Calculated properties

Ru2O2BrCl3 (space group No. 5)
functional: r²SCAN+rVV10
mean distance from the Ru site to its 2 nearest neighbours: 1.827 Å